Computed values

formula; system; functional; remark; outward atomic displacement of Ga [Å]
Ga2O3(010) (β phase, bare surface); top Ga atom (originally bonded to 3 O) carrying 1 hfac (the surface has 1 H on its O atoms), 1.37 nm² slab cell; r2SCAN+rVV10; "a state may be metastable; the surface is metastable, as it has a lower form"; 0.12